Within r²SCAN, from the optical spectrum, W$_2$MoO$_7$F$_2$ (C2, #5) is found to have a free-carrier plasma energy of 4.38 eV.

BaSr$_2$Hf$_6$N$_9$ (P-3m1, #164) was studied in r²SCAN, from the optical spectrum, where its free-carrier plasma energy equals 4.65 eV.

Within r²SCAN, from the optical spectrum, BaAg$_6$Al$_4$Ge$_2$O$_{12}$ (C2/m, #12) is found to have a free-carrier plasma energy of 3.61 eV.

K2MgSb (P4/nmm) (wavelength: 555, thickness: 200) was studied in PBEsol, from the optical spectrum, where its free-carrier plasma energy equals 2.21 eV.

Within r²SCAN, from the optical spectrum, LiZrSe2 (I41/amd) is found to have a free-carrier plasma energy of 3.80 eV.

Within r²SCAN, from the optical spectrum, CaNd$_3$Te$_4$ (I4/mmm, #139) is found to have a free-carrier plasma energy of 4.28 eV.

FeCo5Ga4 (P4/mmm) was studied in r²SCAN, from the optical spectrum, where its free-carrier plasma energy equals 4.28 eV.

AlHf4Se4S4 (F-43m) was studied in r²SCAN+rVV10, from the optical spectrum, where its free-carrier plasma energy equals 1.84 eV.

Li3Y4MgSn4Bi4 (P-4m2) was studied in r²SCAN+rVV10, from the optical spectrum, where its free-carrier plasma energy equals 3.76 eV.

Within r²SCAN, from the optical spectrum, Mg$_2$AlTi$_9$N$_{12}$ (R3m, #160) is found to have a free-carrier plasma energy of 3.88 eV.

Within r²SCAN, from the optical spectrum, TiVRe$_2$ (Fm-3m, #225) is found to have a free-carrier plasma energy of 6.80 eV.

Within r²SCAN+rVV10, from the optical spectrum, NaHg$_6$Zn (I-42m, #121) is found to have a free-carrier plasma energy of 4.79 eV.

Within r²SCAN, from the optical spectrum, Ag3In8Ga (Pm-3m) is found to have a free-carrier plasma energy of 6.36 eV.

Within r²SCAN+rVV10, from the optical spectrum, K$_3$C$_4$S (P3m1, #156) is found to have a free-carrier plasma energy of 2.41 eV.

Within r²SCAN, from the optical spectrum, Bi$_2$GaI$_4$ (P-42$_1$m, #113) is found to have a free-carrier plasma energy of 1.78 eV.

Within r²SCAN, from the optical spectrum, K$_2$TaWO$_6$ (Fm-3m, #225) is found to have a free-carrier plasma energy of 4.09 eV.